pristine Si(100) in the p(2×2) buckled-dimer reconstruction after an uptake of 0.8 HF nm⁻², recoil ejection of H from the surface, H recoil perpendicular to and away from the surface, site 0.07 Å below the outermost atom, 1 H–Si surface bond, cell area 1.18 nm², 0 K by RPBE on r2SCAN geometries (remark: the same calculation in r2SCAN missed its lab check on differences between elements' cohesive energies) => frozen-atom removal energy (to take neutral H far away with every atom frozen) 3.31 eV
initially clean W(110) surface with H at a coverage of 14.2 × 10¹⁴ cm⁻², recoil ejection of W from the surface, kick along the outward normal to the W atom, which has 10 W-W and 3 W-H bonds to the surface and lies 1.10 Å below the highest atom, 0.85 nm² cell at 0 K by r2SCAN+rVV10 on r2SCAN geometries (remark: the same calculation in r2SCAN missed its lab check on differences between elements' cohesive energies; the free atom's calculated spin isn't the real one's) => frozen-atom removal energy (to take neutral W far away with every atom frozen) 10.40 eV
Si0.5Ge0.5(100)-(2×1), with one H on each dimer atom, recoil ejection of H from the surface, kick along the outward normal to the H atom, which has 1 H-Ge bond to the surface and is outermost, 1.22 nm² cell at 0 K by RPBE on r2SCAN geometries (remark: not checked against measurements) => frozen-atom removal energy (to take neutral H far away with every atom frozen) 2.96 eV
restructured model of amorphous Si3N4 containing NH2 and NH, recoil ejection of NH from the surface, recoil group: whole NH, direction: outward normal, N-Si bonds to surface: 2, depth of group's N below highest atom: 2.12 Å, cell: 1.16 nm², temperature: 0 K by r2SCAN+rVV10 on r2SCAN geometries (remark: not checked against measurements; a learned potential made the glass) => frozen-atom removal energy (to take neutral NH far away with every atom frozen) 7.40 eV
α-cristobalite SiO2(101) with 4.9 Si-H per nm², recoil ejection of H from the surface, outermost H atom with 1 H-Si bond to the surface, recoil along the outward surface normal, 1.63 nm² cell, 0 K by RPBE on r2SCAN geometries (remark: not checked against measurements) => frozen-atom removal energy (to take neutral H far away with every atom frozen) 4.12 eV